Calculated properties

compound, space group, system, functional, remark, result
Zn2Lu, Imma, "structure optimized with r2SCAN, axes chosen so that c > b > a", LAK + Boltzmann transport with a constant mean free path, not checked against measurements, "three-axis average of the transverse orbital MR at a field-mean free path product of 100 T nm 0.96 %; three-axis average of the transverse orbital MR at a field-mean free path product of 1000 T nm 26 %; longitudinal orbital magnetoresistance Δρ/ρ at Bℓ = 100 T nm, averaged over three axes 0.39 %; longitudinal orbital magnetoresistance Δρ/ρ at Bℓ = 1000 T nm, averaged over three axes 9.4 %"
Au adatom defect in free-standing monolayer SnO, -, -, r2SCAN+rVV10, such values missed their lab check, (0/-) defect level above the top of the valence band 1.69 eV; (0/-) defect level below the bottom of the conduction band 1.73 eV; ε(0/-1) vs. vacuum -4.17 eV; (-/2-) defect level above the top of the valence band 4.10 eV; (-/2-) defect level below the bottom of the conduction band -0.69 eV; ε(-1/-2) vs. vacuum -1.75 eV
carborundum, F-43m, "(111) ISF, 2% in-plane biaxial compression", LDA on r2SCAN geometries, -, "electron potential-energy step across the fault, towards the cation face 0.206 eV"
rhombohedral perovskite lanthanum aluminum oxide, -, "vacancy-mediated nitrogen diffusion on the oxygen sublattice, path: the lowest for long-range travel, charge +1", DFT-r2SCAN, an unconfirmed saddle; not checked against measurements, migration energy barrier 1.26 eV
indium gallium zinc oxide, P2/m, "vacancy–aluminum defect pair (VO–AlGa), ordered-cation model, O site with local environment Ga×1, In×3, mean 2.15 Å, N↑ − N↓ equivalent to 0 μB at q = +2 and 1 μB at q = +1", DD-r2SCAN, "one charge is never the lowest (negative U); the pair isn't bound at some charges; from an extrapolated curve; such barriers missed their lab check, and real ones can be far lower", "electron capture barrier Eb (classical, CCD, initial charge state q = +2) 0.02 eV; ΔEb for e⁻ capture (Marcus), initial charge state +2 0.04 eV; Marcus barrier for hole capture in charge state +1 1.59 eV"
sublimation Al2(OSiMe3)2Cl4(s) → Al2(OSiMe3)2Cl4(g), -, "molecular solid crystallizing in P21/c, primitive cell containing 2 formula units", rev-vdW-DF2, this method missed its lab check on differences between like compounds; this functional's sublimation energies depend on the pseudopotentials, E_sub (no ZPE or thermal corrections) 113.4 kJ mol⁻¹; subl. enthalpy (298 K) 108.6 kJ mol⁻¹; crystal dissociation energy into unrelaxed monomers 115.9 kJ mol⁻¹; conformational energy change from the in-crystal to the relaxed gas-phase geometry -2.6 kJ mol⁻¹
amorphous SiO2 surface with 4.1 OH groups per nm², -, "band of the symmetric C-H stretch of CH2 bonded to C and Si (mixed with the symmetric C-H stretch of CH2 bonded to two C; one mode per cell) at the reacting site after the step O-H* + Si(nPr)Cl3 → O-Si(nPr)Cl2* + HCl, in-plane cell area of 1.5 nm²", DFT-PBEsol, "one small patch, and a learned potential made the glass; the product may have lower forms", ⟨d⟩ of the stretching bonds 1.108 Å
amorphous indium gallium zinc oxide with an atomic ratio of In:Ga:Zn = 1:1:4, -, "H atom (neighbours Zn at 1.68 Å (which has 3 O), Zn at 1.72 Å (3 O); nearest O at 2.83 and 2.93 Å) at an O vacancy holding one H (charge -1; as H on metal; the missing O was bonded to 1 In and 2 Zn; nearest metals Zn at 1.9 Å, Zn at 1.9 Å, In at 2.5 Å, Zn at 3.0 Å and Ga at 3.1 Å)", HSE06 on r2SCAN geometries, "such values missed their lab check, which had only other elements; a learned potential made the glass; metals trap two of the electrons, and in HSE06 such forms are almost never as stable as charge +1; includes a lasting rearrangement of the glass", C_Q(²H) 0.050 MHz; asymmetry parameter η of the electric field gradient tensor 0.73
Al4La, I4/mmm, geometry optimized at the r²SCAN level, DFT-PBEsol, -, "ρ₀λ product along a (constant mean free path approximation) 14.6 ×10⁻¹⁶ Ω m²; ρ₀λ product along c (constant mean free path approximation) 10.7 ×10⁻¹⁶ Ω m²; ρ×λ figure of merit (constant mean free path, from the isotropic average of the conductivity tensor) 13.0 ×10⁻¹⁶ Ω m²"
amorphous HfO2 with 6.7 OH per nm², -, "O atom (in C5HF6O2; bonded to C; accepting an H bond from O) of reacted hexafluoroacetylacetone (enol) (split into C5HF6O2 (on Hf) and H (on O)), coverage 0.84 per nm²", HSE06 ΔSCF on r2SCAN+rVV10 geometries, "its lab check passed, but had no case like this; one small patch, and a learned potential made the glass; other products may be lower", "O 1s BE (vs. E_vac of the adsorbate-free surface, one-point calibration to experiment) 536.38 eV; O 1s core-level shift with respect to the substrate line 2.03 eV"
Ta segregant at the N-terminated Cu(111)/WC-type TaN(0001) coincidence interface, -, "lowest-energy site, one solute atom per 0.66 nm², 4:3 surface unit cell match, twist angle 30°, TaN strain -0.6% and -0.6%", DFT-r2SCAN, "an idealized interface, with no sites tried inside the TaN; the two sides sheared, so it depends on the coverage", distance from the Ta solute to the nearest N atom 1.99 Å; distance from the Ta solute to the nearest Cu atom 2.58 Å; net atomic charge of the Ta solute (Bader) 1.93 e; magnetic moment of the Ta solute (Hirshfeld) 0.00 Bohr magnetons; Voronoi atomic volume of segregated Ta 11.1 Å^3
Ta(C2H5)F4(a) → TaF4(a) + C2H5(a) at the Al-terminated Al3Ta(110) surface, -, -, optB88-vdW//rev-vdW-DF2, this method puts whole depositions too far uphill, "reaction energy E_rxn, non-interacting separate adsorbates -0.09 eV"
COS on Si(100)-(2×1) with each dimer atom capped by a single Cl, -, "non-dissociative adsorption, θ = 0.85 nm⁻²", rev-vdW-DF2//r2SCAN+rVV10, not checked against measurements, adsorbate binding energy Eb (more negative = stronger binding) -0.15 eV
β-gallia, -, "gallium vacancy (VGa), at the Ga site with 4 O neighbors (average distance 1.84 Å), spin moment 2 μB in the -1 charge state and 1 μB in the -2 charge state, with the -2 charge state in a metastable structure", DFT-HSE06, "one charge is never the lowest (negative U); the carrier changes its orbital on the way; from an extrapolated curve; such barriers missed their lab check, and real ones can be far lower", "electron capture barrier Eb (classical, CCD, initial charge state q = -1) 0.09 eV"
dissociative electron capture by gaseous GaCl2(AsH3) to form the GaCl2⁻ anion and neutral AsH3, -, -, r2SCAN-D4//ωB97X-D3(BJ), not checked against measurements, reaction threshold energy from thermochemistry at 0 K -2.55 eV
hexagonal cadmium(II) sulfide, -, tin-for-sulfur substitution (SnS), DFT-HSE06, a charge may not be stable, (2+/+) defect level above the top of the valence band 1.22 eV; (2+/+) defect level below the bottom of the conduction band 1.01 eV; (+/0) defect level above the top of the valence band 1.42 eV; (+/0) defect level below the bottom of the conduction band 0.80 eV
F loss from WF3Cl3⁺ to give WF2Cl3⁺ in the gas phase, -, -, ωB97M-V//ωB97X-D3(BJ), not checked against measurements, E_diss at 0 K 1.96 eV
zirconium, P6_3/mmc, Sn substituting for Zr at the I2 intrinsic stacking fault on (0001), PBEsol on r2SCAN geometries, not checked against measurements, segregation energy at the site closest to the fault plane (negative = bound) -0.255 eV
monoclinic arsenic(III) selenide, -, "fluorine-for-selenium substitution (FSe), 4e position, CN = 2 (As), average neighbour distance 2.41 Å", r2SCAN+rVV10 with HSE06 band edges, this method missed its lab check, q_max (stable charge states) 1 e; q_min (lowest stable charge state) -1 e
amorphous Si3N4 with surface densities of 4.3 NH2 and 4.3 NH per nm², -, "reaction [CH3O3S]* + Hf(NMe2)4 → NMe2* + [CH3O3S]Hf(NMe2)3 (Hf(NMe2)4 = tetrakis(dimethylamido)hafnium) at a full inhibitor layer of methanesulfonic acid (bound by MeSO3H + NH2* → CH3SO3* + NH3; 3.4 per nm²), less one molecule per cell,, supercell area 1.16 nm², p_gas = 10 Pa", transition-state theory on optB88-vdW//r2SCAN+rVV10, not checked against measurements; an unconfirmed saddle; its edge-sharing tetrahedra may be unusually reactive; one patch of a glass that a learned potential made; the separated products may be too high; the slab has a lower form; with estimated vibrations, "log10(r_net / s⁻¹) per site at 150 °C, competing reactions neglected -16.5; log10(r_net / s⁻¹) per site at 250 °C, competing reactions neglected -14.8; log10(r_net / s⁻¹) per site at 350 °C, competing reactions neglected -13.6"
gas-phase reaction Al(EtCp) → Al(CH3) + cyclo[C(CH2)CHCHCHCH], -, -, transition-state theory on ωB97M-V//PBE0-D3(BJ) with Lindemann falloff, this method missed its lab check on main-group rates, log10(k/s⁻¹) at 300 °C and 100 Pa N2 -11.8
one added water molecule (whole or as two hydroxyls) in amorphous In-Zn oxide (In:Zn = 1:1), -, "at a site beside a void where it rests at charge 0 as two hydroxyls, with O bonded to Zn at 1.98 Å, Zn at 2.08 Å, In at 2.32 Å, and O bonded to Zn at 2.03 Å, Zn at 2.03 Å, In at 2.24 Å, Fermi level at the conduction band minimum, against water vapour", HSE06 (relaxed in HSE06), "a learned potential made the glass; not checked against measurements, and a related check on crystals missed; without dispersion; one site in one model; includes a lasting rearrangement of the glass", "defect formation energy, q = 0 -1.48 eV"
shorted metal-ferroelectric-metal structure of Pca2_1 Hf0.5Zr0.5O2(001) with Mo(110) as top and bottom electrodes, -, "8 cation planes thick, ordered alloy, bcc Mo strained to fit the film, abrupt single-domain model, polarization counted from cubic fluorite, with Ta in place of all the outermost cations and 1/2 O added for each outermost cation at its top interface, polarized toward the top interface, at the interface that the polarization points away from", r2SCAN+rVV10, not checked against measurements, "interfacial Zr–Mo contact density (Zr in the film, Mo in the electrode) 13.9 per nm²; length of the shortest contact between zirconium in the film and molybdenum in the electrode 2.94 Å; average contact length d_avg from zirconium in the film to molybdenum in the electrode 3.40 Å"
gas-phase reaction e + CCl2Br → CClBr + Cl⁺ + 2e, -, -, ωB97M-V//ωB97X-D3(BJ), not checked against measurements, reaction threshold energy from thermochemistry at 0 K 15.89 eV
C2H2 adsorbed on the Mo/N-terminated (001) surface of β-Mo2N, -, -, rev-vdW-DF2, this method missed its lab check on binding energies, "adsorption Gibbs free energy ΔG_ads(T, p) at T = 200 °C and p = 10 Pa, harmonic approximation -1.59 eV; adsorption Gibbs free energy ΔG_ads(T, p) at T = 300 °C and p = 10 Pa, harmonic approximation -1.34 eV; adsorption Gibbs free energy ΔG_ads(T, p) at T = 400 °C and p = 10 Pa, harmonic approximation -1.09 eV"
gaseous PtOBr2, -, name: dibromooxoplatinum, binary-encounter-Bethe (BEB) theory on Hartree-Fock orbitals with an ωB97M-V threshold, not checked against measurements; its ionization threshold is unsure; Hartree-Fock's electronic state may differ from DFT's; a ground state's spin is unsure, ionization rate constant Kiz for Maxwellian electrons at Te = 2 eV 2.7e-16 m³/s; ionization rate constant Kiz for Maxwellian electrons at Te = 3 eV 2.5e-15 m³/s; ionization rate constant Kiz for Maxwellian electrons at Te = 5 eV 1.7e-14 m³/s; ionization rate constant Kiz for Maxwellian electrons at Te = 10 eV 9.2e-14 m³/s
monolayer h-BN, -, "etch step ClF3(g) → ClF2 (near the surface, with no covalent bond to it) + F (on 1 B), where the ClF2 is held as an anion (ClF3 breaking its Cl-F bond), simulation cell of 1.35 nm²", transition-state theory on HSE06-D3(BJ)//r2SCAN+rVV10, not checked against measurements; a spin crossing wasn't calculated, log10(r/s⁻¹) for barrier crossing per vacant site from the gas at 1 Torr and 25 °C -14.2; log10(r/s⁻¹) for barrier crossing per vacant site from the gas at 1 Torr and 250 °C -7.1; log10(r/s⁻¹) for barrier crossing per vacant site from the gas at 1 Torr and 600 °C -3.2; log₁₀ of the surface reaction rate constant k (s⁻¹) from the adsorbed state at 25 °C -6.2; log₁₀ of the surface reaction rate constant k (s⁻¹) from the adsorbed state at 250 °C 2.1
amorphous indium gallium zinc oxide with an atomic ratio of In:Ga:Zn = 4:1:1, -, "In atom (neighbours O at 2.05, 2.05, 2.23 and 2.32 Å; H at 1.86 Å; nearest metal In at 3.14 Å; 1.86 Å from the defect) at an O vacancy holding two H (charge +2; as one H on metal and a hydroxyl; the missing O was bonded to 4 In; nearest metals In at 2.1 Å, In at 2.2 Å, In at 2.3 Å, In at 2.7 Å and In at 3.6 Å)", DFT-r2SCAN, "not checked against measurements; a learned potential made the glass; includes a lasting rearrangement of the glass; without the cell's charged background, about 0.2 eV higher per unit of positive charge; with the core hole its sign may differ", In 1s BE shift (initial state only) vs. mean In BE of the defect-free film 0.65 eV; initial-state ΔBE(In 1s) vs. the same atom without the defect 0.31 eV
gaseous IrClBr⁺, -, "quintet, cation of: bromochloroiridium", ωB97M-V//ωB97X-D3(BJ), "the singlet is spin-contaminated, so the true gap may differ much; a ground state's spin is unsure", Eel(S = 0) − Eel(S = 2) 0.34 eV
SiGe, F-43m, "recoiling Si atom, bonded to 4 Ge, 144-atom cell at 0 K, kicked about 3° off [111], 3° from pointing at a bonded neighbour, on a line that passes 0.1 Å from the Ge atom 2.4 Å ahead, one trajectory after a recoil of 15.7 eV", HSE06 on r2SCAN geometries, not checked against measurements, excess potential energy ΔE_pot over the pristine lattice at the trajectory's highest-energy snapshot 13.82 eV
gas-phase dissociative electron attachment e⁻ + Co(CO)(NO)(CNMe) → Co(CO)(CNMe) + NO⁻, -, CNMe: methyl isocyanide, PBE0-D3(BJ)//ωB97X-D3(BJ), not checked against measurements; the double hybrid and the other functionals disagree, reaction threshold energy from thermochemistry at 0 K 1.60 eV
lone rhenium adatom on suspended monolayer graphene with a subnanometre one-ring pore (six C atoms removed) whose 6 edge atoms are each capped by one fluorine atom, -, -, r2SCAN+rVV10, this method missed its lab check; a second code binds it more weakly; a lower state that displaces an atom of the sheet isn't counted, "−ΔE_ads at the most stable site, relative to the free atom 0.87 eV"